DFT results

compound; symmetry; functional; lowest optical phonon at the zone centre (negative if imaginary) [cm⁻¹]
ZrV3C4; Pm-3m; DFT (PBEsol); 175.7